DFT results

r2SCAN+rVV10 predicts that CuZn(110) in contact with Ni<sub>2</sub>Si(210) has a W<sub>sep</sub> of 3.20 J/m², a work of adhesion (limited to the metal's work of cohesion) of 3.20 J/m², a contact angle θ of 10 degrees and an interface spacing of 1.85 Å.
r2SCAN+rVV10 predicts that I4/mmm OsAl2(001) on I-42m Zr3GeO8(001) has a W<sub>sep</sub> of 2.36 J/m², a shortest distance across the interface of 1.73 Å and a potential step due to the interface dipole of -0.92 eV.